Calculated properties

Within r2SCAN meta-GGA, RuY₆S₄ (Cmcm, orthorhombic) is found to have a lightness in the CIE L*a*b* color space of 70, an a* of 2, a CIELAB b* of 6 and a metric chroma C*_ab of 7. TlTh (Pbcm, orthorhombic) was studied in r2SCAN meta-GGA, where its lightness in the CIE L*a*b* color space equals 82, its a* equals 0.00, its CIELAB b* equals 4 and its metric chroma C*_ab equals 4. Y5ScSe6 (C2/m) was studied in r2SCAN meta-GGA, where its lightness in the CIE L*a*b* color space equals 80, its a* equals 0.00, its CIELAB b* equals 47 and its metric chroma C*_ab equals 47. Within r2SCAN meta-GGA, CsPa2O6 (Fd-3m) is found to have a lightness in the CIE L*a*b* color space of 27, an a* of 4, a CIELAB b* of -9 and a metric chroma C*_ab of 9. Nb₂LiO₅ (Cmcm, orthorhombic) was studied in r2SCAN meta-GGA, where its lightness in the CIE L*a*b* color space equals 43, its a* equals 40, its CIELAB b* equals 18 and its metric chroma C*_ab equals 44. Zn₄Cu (Cm, monoclinic) was studied in r2SCAN meta-GGA, where its lightness in the CIE L*a*b* color space equals 84, its a* equals 8, its CIELAB b* equals 0.00 and its metric chroma C*_ab equals 8. Within r2SCAN meta-GGA, PtPdRhFe (I4̄m2, tetragonal) is found to have a lightness in the CIE L*a*b* color space of 85, an a* of 1, a CIELAB b* of -1 and a metric chroma C*_ab of 1. La₂AsTe (R3̄m, rhombohedral) was studied in r²SCAN+rVV10, where its lightness in the CIE L*a*b* color space equals 59, its a* equals -6, its CIELAB b* equals -3 and its metric chroma C*_ab equals 7. Within r2SCAN meta-GGA, AlCu (I4₁/amd, tetragonal) is found to have a lightness in the CIE L*a*b* color space of 89, an a* of 1, a CIELAB b* of 7 and a metric chroma C*_ab of 7. SnRhPt₂ (P4/mmm, tetragonal) was studied in r2SCAN meta-GGA, where its lightness in the CIE L*a*b* color space equals 83, its a* equals 1, its CIELAB b* equals 3 and its metric chroma C*_ab equals 3. Within r2SCAN meta-GGA, InNi₂Dy₂ (Cmmm, orthorhombic) is found to have a lightness in the CIE L*a*b* color space of 78, an a* of 3, a CIELAB b* of 4 and a metric chroma C*_ab of 5. Al₃PtBa (I4mm, tetragonal) was studied in r2SCAN meta-GGA, where its lightness in the CIE L*a*b* color space equals 82, its a* equals 2, its CIELAB b* equals 11 and its metric chroma C*_ab equals 11. Rh₃SrB₂ (P6/mmm, hexagonal) was studied in r2SCAN meta-GGA, where its lightness in the CIE L*a*b* color space equals 75, its a* equals 0.00, its CIELAB b* equals 10 and its metric chroma C*_ab equals 10. Au₂MgY (Fm3̄m, cubic) was studied in r2SCAN meta-GGA, where its lightness in the CIE L*a*b* color space equals 82, its a* equals 7, its CIELAB b* equals 20 and its metric chroma C*_ab equals 21. CaSc5S6 (C2/m) was studied in r2SCAN meta-GGA, where its lightness in the CIE L*a*b* color space equals 78, its a* equals 0.00, its CIELAB b* equals 73 and its metric chroma C*_ab equals 73. Within r²SCAN+rVV10, NbSeS (P3̄m1, trigonal) is found to have a lightness in the CIE L*a*b* color space of 64, an a* of 1, a CIELAB b* of -7 and a metric chroma C*_ab of 7. Within r²SCAN+rVV10, ZrP₂Se (Pm, monoclinic) is found to have a lightness in the CIE L*a*b* color space of 70, an a* of -3, a CIELAB b* of 3 and a metric chroma C*_ab of 5. Within r²SCAN+rVV10, Y₄GeBi₂Se (P2/m, monoclinic) is found to have a lightness in the CIE L*a*b* color space of 66, an a* of 3, a CIELAB b* of 1 and a metric chroma C*_ab of 3. SnY₆As₂Se₃ (C2/m, monoclinic) was studied in r²SCAN+rVV10, where its lightness in the CIE L*a*b* color space equals 61, its a* equals 2, its CIELAB b* equals -2 and its metric chroma C*_ab equals 2. Within r2SCAN meta-GGA, Al₃PdRhNiZr₃ (P6̄, hexagonal) is found to have a lightness in the CIE L*a*b* color space of 81, an a* of -2, a CIELAB b* of 5 and a metric chroma C*_ab of 6. Zn₈PtCa₃ (R3̄m, rhombohedral) was studied in r2SCAN meta-GGA, where its lightness in the CIE L*a*b* color space equals 87, its a* equals -5, its CIELAB b* equals 4 and its metric chroma C*_ab equals 6. BiCa₄AsN (Cmcm, orthorhombic) was studied in r²SCAN+rVV10, where its lightness in the CIE L*a*b* color space equals 45, its a* equals -4, its CIELAB b* equals -18 and its metric chroma C*_ab equals 18. Ga₃Ru₄Sc (Pmmm, orthorhombic) was studied in r2SCAN meta-GGA, where its lightness in the CIE L*a*b* color space equals 68, its a* equals 0.00, its CIELAB b* equals -6 and its metric chroma C*_ab equals 6. Within r2SCAN meta-GGA, V3Mn4Al (Pmmm) is found to have a lightness in the CIE L*a*b* color space of 76, an a* of 2, a CIELAB b* of 1 and a metric chroma C*_ab of 2.